First-principles data

| formula | case | functional | remark | result |
|---|---|---|---|---|
| the aqueous cleavage of the Si-N bond of Si(OH)3-N(SiH3)2 (a cluster model of silicon nitride) by HF with H3O⁺ | 3 further explicit waters, etchant at 1 mol/L, its parts already together, associative path | DLPNO-CCSD(T)/CBS//B3LYP-D4 plus ωB97M-V/SMD solvation | this method missed its lab check | complexation free energy at 25 °C (reactant complex minus separated reactants) 19.4 kJ/mol |
| the aqueous oxidation of the Si-Ge bond of SiH(GeH3)2-GeH3 (a cluster model of SiGe) by ClO⁻ | 3 further explicit waters, etchant at 1 mol/L, multistep oxidation | r²SCAN-D4/SMD//B3LYP-D4 | this method missed its lab check | complexation free energy at 25 °C (reactant complex minus separated reactants) 28.1 kJ/mol; G(TS1) − G(separated reactants) for Si–O formation at 25 °C 45.5 kJ/mol; ΔG of the adduct intermediate with respect to the separate reactants at 25 °C 38.7 kJ/mol; G(TS2) − G(separated reactants), Ge–O forming, Si–Ge breaking, O–Cl breaking, 25 °C 34.0 kJ/mol; Gibbs free energy of the product complex relative to the separated reactants at 25 °C -354.4 kJ/mol |
| aqueous H₂O₂/HCl oxidation of the Si-H bond, with Si(SiH₃)F₂-H as a cluster model of silicon | 1 mol dm⁻³ preassociated etchant, 3 further water molecules treated explicitly, oxidation in more than one elementary step | PBE0-D3(BJ)/SMD//B3LYP-D4 | this method missed its lab check | complexation free energy at 25 °C (reactant complex minus separated reactants) 22.8 kJ/mol; ΔG of the adduct intermediate with respect to the separate reactants at 25 °C 54.4 kJ/mol; Gibbs energy of the second transition state relative to the separated reactants (Si-O forms, H-O forms, Si-H breaks, O-O breaks and H transfer, 25 °C) 89.1 kJ/mol; Gibbs free energy of the product complex relative to the separated reactants at 25 °C -447.8 kJ/mol |
| cleavage of the B-N bond of the cluster B(NH₂)₂-NHB(NH₂)₂ (BN model) by water with H₃PO₄ participating, in aqueous media | associative pathway, 3 additional explicit waters, etchant concentration 1 mol/L | ωB97M-V/SMD//B3LYP-D4 | this method missed its lab check | complexation free energy at 25 °C (reactant complex minus separated reactants) 1.7 kJ/mol; first transition-state free energy with respect to infinitely separated reactants (boron–oxygen bond formation and hydrogen transfer, 25 °C) 27.1 kJ/mol; free energy of intermediate 1 (adduct) at 25 °C with respect to the separated reactants -15.8 kJ/mol; Gibbs free energy of the second transition state (H transfer) relative to the separated reactants at 25 °C -15.8 kJ/mol; Gibbs free energy of the second intermediate (adduct) relative to the separated reactants at 25 °C -53.1 kJ/mol; Gibbs free energy of TS3 (H transfer) relative to the separated reactants at 25 °C -41.1 kJ/mol |
| the aqueous cleavage of the Si-O bond of SiF3-OAl(OH)3⁻ (a cluster model of a silicate of Al) by F⁻ | 3 further explicit waters, etchant at 1 mol/L, associative path | r²SCAN-D4/SMD//B3LYP-D4 | this method missed its lab check; continuum solvation is poor at so high a charge; includes the metal's uptake of water; the metal may hold too few waters; forms with a further bridge, which can be much lower, were left out | complexation free energy at 25 °C (reactant complex minus separated reactants) 28.7 kJ/mol; free energy of intermediate 1 (adduct) at 25 °C with respect to the separated reactants -2.9 kJ/mol; ΔG_TS2 relative to the free reactants (Si-O bond forming, T = 25 °C) 28.2 kJ/mol; Gibbs free energy of the second intermediate (adduct) relative to the separated reactants at 25 °C 19.3 kJ/mol; ΔG(TS3, 2 H transfers) vs. separated reactants at 25 °C 32.3 kJ/mol; relative free energy ΔG of the adduct INT3 at 25 °C with the separated reactants as reference 8.2 kJ/mol |
| aqueous cleavage of the Si-O bond of Si(OSiH3)2(O⁻)-OSiH3 (a cluster model of SiO2 in an alkali) by HF2⁻ | associative pathway, 3 additional explicit waters, etchant concentration 1 mol/L | ωB97M-V/C-PCM//B3LYP-D4 | this method missed its lab check; continuum solvation is poor at so high a charge | complexation free energy at 25 °C (reactant complex minus separated reactants) -1.2 kJ/mol; G(TS1) − G(separated reactants) for Si–F formation at 25 °C 9.8 kJ/mol; ΔG of the adduct intermediate with respect to the separate reactants at 25 °C -12.8 kJ/mol; Gibbs energy at 25 °C of the second transition state, where the silicon–oxygen bond breaks, referenced to infinitely separated reactants 37.3 kJ/mol; Gibbs free energy of the product complex relative to the separated reactants at 25 °C 5.9 kJ/mol |
| the aqueous cleavage of the Ti-O bond of Ti(OSiH3)2(OH)-OSiH3 (a cluster model of a silicate of Ti) by water | 3 further explicit waters, in pure water, hydrolysis | ωB97M-V/SMD//B3LYP-D4 | this method missed its lab check; includes the metal's uptake of water; the metal may hold too few waters; forms with a further bridge, which can be much lower, were left out | complexation free energy at 25 °C (reactant complex minus separated reactants) 19.7 kJ/mol; Gibbs free energy of activation for Ti–O bond cleavage at 25 °C relative to the separated reactants 50.2 kJ/mol; Gibbs free energy of the product complex relative to the separated reactants at 25 °C 29.4 kJ/mol |
| aqueous cleavage of the Si-As bond of SiH2(OH)-AsH2 (a cluster model of arsenic-doped silicon) by OH⁻ with N(CH3)4⁺ | 3 additional explicit water molecules, 1 M preassociated etchant, associative pathway | PBE0-D3(BJ)/SMD//B3LYP-D4 | this method missed its lab check | complexation free energy at 25 °C (reactant complex minus separated reactants) -23.8 kJ/mol; first transition-state free energy with respect to infinitely separated reactants (silicon–oxygen bond formation and hydrogen transfer, 25 °C) 36.5 kJ/mol; free energy of intermediate 1 (adduct) at 25 °C with respect to the separated reactants -4.3 kJ/mol; Gibbs free energy change at 25 °C from the separated reactants to the second intermediate, with the bond broken and a new group bonded to the central atom -41.4 kJ/mol; Gibbs free energy of TS3 (H transfer) relative to the separated reactants at 25 °C -30.7 kJ/mol; Gibbs free energy of the product complex relative to the separated reactants at 25 °C -67.0 kJ/mol |
| the aqueous oxidation of the Si-H bond of SiH3-H by H2O2 with F⁻ | 3 further explicit waters, etchant at 1 mol/L, its parts already together, multistep oxidation | ωB97M-V/SMD//B3LYP-D4 | this method missed its lab check | complexation free energy at 25 °C (reactant complex minus separated reactants) 19.3 kJ/mol; G(TS1) − ΣG(isolated reactants) at 25 °C (Si–O bond formation and 2 H transfers) 73.8 kJ/mol; ΔG of the adduct intermediate with respect to the separate reactants at 25 °C 73.4 kJ/mol; Gibbs energy at 25 °C of the second activated complex (formation of H–O, scission of Si–H and O–O, transfer of hydrogen) taking the separated reactants as zero 123.6 kJ/mol; Gibbs free energy of the product complex relative to the separated reactants at 25 °C -404.0 kJ/mol |
| aqueous oxidation of the Si-H bond of SiH(CH3)2-H (a cluster model of hydrogen-rich SiC or SiCO) by H2O2 | 3 additional explicit water molecules, 1 M etchant, single-step oxidation | ωB97M-V/SMD//B3LYP-D4 | this method missed its lab check | complexation free energy at 25 °C (reactant complex minus separated reactants) 27.8 kJ/mol; G(TS) − G(separated reactants) at 25 °C for forming Si-O and H-O while breaking Si-H and O-O 147.8 kJ/mol; Gibbs free energy of the product complex relative to the separated reactants at 25 °C -412.7 kJ/mol |
| H₂O₂/F⁻ oxidation of the Si-Si bond in the silicon cluster model SiHF₂-SiH₃, in water | 1 mol dm⁻³ preassociated etchant, 3 further water molecules treated explicitly, oxidation in more than one elementary step | ωB97M-V/SMD//B3LYP-D4 | this method missed its lab check | complexation free energy at 25 °C (reactant complex minus separated reactants) 14.2 kJ/mol; free energy of intermediate 1 (adduct) at 25 °C with respect to the separated reactants 7.1 kJ/mol; Gibbs free energy of TS2 (3 H transfers) relative to the separated reactants at 25 °C 33.0 kJ/mol; Gibbs free energy of the second intermediate (adduct) relative to the separated reactants at 25 °C 3.7 kJ/mol; Gibbs energy of the third transition state relative to the separated reactants (Si-O forms, Si-Si breaks, O-O breaks and 3 H transfers, 25 °C) 40.7 kJ/mol; Gibbs free energy of the product complex relative to the separated reactants at 25 °C -572.1 kJ/mol |
| the aqueous cleavage of the Si-N bond of SiF3-NHSiF3 (a cluster model of silicon nitride) by water | 3 further explicit waters, in pure water, associative path | ωB97M-V/C-PCM//B3LYP-D4 | this method missed its lab check | complexation free energy at 25 °C (reactant complex minus separated reactants) 16.8 kJ/mol; G(TS1) − G(separated reactants) for Si–O formation at 25 °C 25.7 kJ/mol; free energy of intermediate 1 (adduct) at 25 °C with respect to the separated reactants -7.7 kJ/mol; Gibbs free energy of the second intermediate (adduct) relative to the separated reactants at 25 °C -7.0 kJ/mol; ΔG(TS3, 2 H transfers) vs. separated reactants at 25 °C 24.2 kJ/mol; relative free energy ΔG of the adduct INT3 at 25 °C with the separated reactants as reference -5.1 kJ/mol |
| HF attack, with H₃O⁺, on the Si-Si bond of SiF₂-Si in water, at an edge site of a ten-atom Si cluster capped with H that models a Si(100) surface | 3 additional explicit water molecules, 1 M preassociated etchant, associative pathway | ωB97M-V/SMD//B3LYP-D4 | this method missed its lab check | complexation free energy at 25 °C (reactant complex minus separated reactants) 35.9 kJ/mol; first transition-state free energy with respect to infinitely separated reactants (silicon–fluorine bond formation and hydrogen transfer, 25 °C) 46.7 kJ/mol; free energy of intermediate 1 (adduct) at 25 °C with respect to the separated reactants 43.5 kJ/mol; Gibbs free energy change at 25 °C from the separated reactants to the second intermediate, with the bond broken and a new group bonded to the central atom 86.8 kJ/mol; ΔG(TS3, 2 H transfers) vs. separated reactants at 25 °C 93.1 kJ/mol; Gibbs free energy of the product complex relative to the separated reactants at 25 °C -86.0 kJ/mol |
| H₃O⁺-assisted cleavage of the In–O bond by HF in water for the In(OH)F(H₂O)-OIn(OH)₂(H₂O) cluster model of In₂O₃ | 3 extra explicit H2O, [preassociated etchant] = 1 M, via initial coordination of the entering group to the metal | r²SCAN-D4/SMD//B3LYP-D4 | this method missed its lab check; includes the metal's uptake of water; the metal may hold too few waters; forms with a further bridge, which can be much lower, were left out | complexation free energy at 25 °C (reactant complex minus separated reactants) -142.3 kJ/mol; G(TS1) − G(separated reactants) for In–F formation at 25 °C -114.0 kJ/mol; ΔG of the intermediate vs. separated reactants (bond intact, new ligand other than H2O on the metal, 25 °C) -154.0 kJ/mol; Gibbs free energy of the product complex relative to the separated reactants at 25 °C -120.1 kJ/mol |
| silicon nitride wet-etch step in which aqueous H₃O⁺ breaks the Si-N bond of the model cluster SiF₃-N(SiH₃)₂ by acid hydrolysis | associative pathway, 6 additional explicit waters, etchant concentration 1 mol/L | ωB97M-V/C-PCM//B3LYP-D4 | this method missed its lab check; probably too high, as the hydronium must stay beside the bond | complexation free energy at 25 °C (reactant complex minus separated reactants) 39.1 kJ/mol; G(TS1) − G(separated reactants) for Si–O formation at 25 °C 48.9 kJ/mol; free energy of intermediate 1 (adduct) at 25 °C with respect to the separated reactants 40.9 kJ/mol; Gibbs free energy of the second intermediate (adduct) relative to the separated reactants at 25 °C 52.4 kJ/mol; Gibbs free energy of TS3 (H transfer) relative to the separated reactants at 25 °C 48.6 kJ/mol; relative free energy ΔG of the adduct INT3 at 25 °C with the separated reactants as reference 21.3 kJ/mol |
| the aqueous cleavage of the Hf-O bond of Hf(OH)F2-OHf(OH)3 (a cluster model of HfO2) by water | 3 further explicit waters, in pure water, hydrolysis | ωB97M-V/SMD//B3LYP-D4 | this method missed its lab check; includes the metal's uptake of water; the metal may hold too few waters; forms with a further bridge, which can be much lower, were left out | complexation free energy at 25 °C (reactant complex minus separated reactants) -134.4 kJ/mol; Gibbs free energy of activation for Hf–O bond cleavage at 25 °C relative to the separated reactants -71.6 kJ/mol; Gibbs free energy of the product complex relative to the separated reactants at 25 °C -88.3 kJ/mol |
| oxidation of the Si-Si linkage in SiH(SiH₃)(OH)-SiH₃ (a molecular model of silicon) in aqueous media with H₂SO₅ as the oxidant | 1 mol dm⁻³ preassociated etchant, 3 further water molecules treated explicitly, oxidation in more than one elementary step | PBE0-D3(BJ)/SMD//B3LYP-D4 | this method missed its lab check | complexation free energy at 25 °C (reactant complex minus separated reactants) 12.5 kJ/mol; first transition-state free energy with respect to infinitely separated reactants (silicon–oxygen bond formation and hydrogen transfer, 25 °C) 65.1 kJ/mol; ΔG of the adduct intermediate with respect to the separate reactants at 25 °C 42.7 kJ/mol; Gibbs energy of the second transition state relative to the separated reactants (2 Si-O bonds form, Si-Si breaks, O-O breaks and H transfer, 25 °C) 77.8 kJ/mol; Gibbs free energy of the product complex relative to the separated reactants at 25 °C -498.3 kJ/mol |
| the aqueous cleavage of the Mo-O bond of MoO2(OH)-OMoO2OH (a cluster model of MoO3) by HBr | 3 further explicit waters, etchant at 1 mol/L, its parts already together, a path on which the metal first binds the new group | LC-ωPBE-D3(BJ)/SMD//B3LYP-D4 | this method missed its lab check; includes the metal's uptake of water; the metal may hold too few waters; forms with a further bridge, which can be much lower, were left out | complexation free energy at 25 °C (reactant complex minus separated reactants) -8.3 kJ/mol; ΔG of the intermediate vs. separated reactants (bond intact, new ligand other than H2O on the metal, 25 °C) -4.5 kJ/mol; Gibbs free energy of the product complex relative to the separated reactants at 25 °C 26.1 kJ/mol |
| Ge–O bond cleavage in Ge(OH)₃-OSiH₃ (a cluster model of SiGe oxide) by aqueous HF₂⁻ | associative pathway, 6 additional explicit waters, etchant concentration 1 mol/L | ωB97M-V/SMD//B3LYP-D4 | this method missed its lab check | complexation free energy at 25 °C (reactant complex minus separated reactants) 19.5 kJ/mol; G(TS1) − G(separated reactants) for Ge–F formation at 25 °C 31.6 kJ/mol; ΔG of the adduct intermediate with respect to the separate reactants at 25 °C 17.5 kJ/mol; free energy of the second transition state (Ge–O bond breaking and hydrogen transfer) with respect to the isolated reactants at 25 °C 39.2 kJ/mol; Gibbs free energy of the product complex relative to the separated reactants at 25 °C -2.6 kJ/mol |
| the aqueous cleavage of the Si-N bond of Si(OH)3-NHSi(NH2)3 (a cluster model of silicon nitride) by water | 3 further explicit waters, in pure water, associative path | r²SCAN-D4/SMD//B3LYP-D4 | this method missed its lab check | complexation free energy at 25 °C (reactant complex minus separated reactants) -3.2 kJ/mol; first transition-state free energy with respect to infinitely separated reactants (silicon–oxygen bond formation and hydrogen transfer, 25 °C) 53.5 kJ/mol; free energy of intermediate 1 (adduct) at 25 °C with respect to the separated reactants 36.3 kJ/mol; Gibbs free energy of the second transition state (H transfer) relative to the separated reactants at 25 °C 62.2 kJ/mol; Gibbs free energy of the second intermediate (adduct) relative to the separated reactants at 25 °C 17.5 kJ/mol; G_rel of the 3rd TS (Si-N bond-breaking step, T = 25 °C, zero at isolated reactants) 18.5 kJ/mol |
| Si-O bond-breaking step in the wet etch of Si(CH₃)(OH)₂-OSi(OH)₃ (cluster model of an organosilicate low-k dielectric) by aqueous HF₂⁻ with NH₄⁺ | 3 additional explicit water molecules, 1 M preassociated etchant, associative pathway | r²SCAN-D4/SMD//B3LYP-D4 | this method missed its lab check | complexation free energy at 25 °C (reactant complex minus separated reactants) -9.5 kJ/mol; G(TS1) − ΣG(isolated reactants) at 25 °C (Si–F bond formation and 2 H transfers) 43.6 kJ/mol; free energy of intermediate 1 (adduct) at 25 °C with respect to the separated reactants 21.0 kJ/mol; Gibbs free energy of the second transition state (H transfer) relative to the separated reactants at 25 °C 34.7 kJ/mol; Gibbs free energy of the second intermediate (adduct) relative to the separated reactants at 25 °C 29.8 kJ/mol; Gibbs free energy of TS3 (H transfer) relative to the separated reactants at 25 °C 37.5 kJ/mol |
| aqueous cleavage of the Si-N bond of Si(OSi(OH)3)(OH)2-NHSiH3 (a cluster model of nitride with silica on it) by water (helped by NH3) | associative pathway, 3 additional explicit waters, etchant concentration 1 mol/L | ωB97M-V/C-PCM//B3LYP-D4 | this method missed its lab check | complexation free energy at 25 °C (reactant complex minus separated reactants) 9.6 kJ/mol; first transition-state free energy with respect to infinitely separated reactants (silicon–oxygen bond formation and hydrogen transfer, 25 °C) 54.0 kJ/mol; free energy of intermediate 1 (adduct) at 25 °C with respect to the separated reactants 34.3 kJ/mol; Gibbs free energy of the second transition state (H transfer) relative to the separated reactants at 25 °C 59.6 kJ/mol; Gibbs free energy of the second intermediate (adduct) relative to the separated reactants at 25 °C 20.1 kJ/mol; Gibbs free energy of the product complex relative to the separated reactants at 25 °C -13.5 kJ/mol |
| H₃O⁺-assisted cleavage of the Si–O bond by H₃PO₄ in water for the Si(OSiH₃)(OH)₂-OSiH₃ cluster model of SiO₂ | 3 additional explicit water molecules, 1 M preassociated etchant, associative pathway | r²SCAN-D4/SMD//B3LYP-D4 | this method missed its lab check | complexation free energy at 25 °C (reactant complex minus separated reactants) 24.2 kJ/mol; G(TS1) − G(separated reactants) for Si–O formation at 25 °C 69.9 kJ/mol; free energy of intermediate 1 (adduct) at 25 °C with respect to the separated reactants 58.4 kJ/mol; Gibbs free energy of the second transition state (H transfer) relative to the separated reactants at 25 °C 66.3 kJ/mol; Gibbs free energy of the second intermediate (adduct) relative to the separated reactants at 25 °C 70.7 kJ/mol; Gibbs free energy of the product complex relative to the separated reactants at 25 °C 40.4 kJ/mol |
| Si–N bond cleavage by HF together with H₃O⁺ in the silicon nitride cluster model Si(OH)₂F-NHSiH₃ in aqueous solution | 3 additional explicit water molecules, 1 M preassociated etchant, associative pathway | ωB97M-V/C-PCM//B3LYP-D4 | this method missed its lab check | complexation free energy at 25 °C (reactant complex minus separated reactants) 19.0 kJ/mol |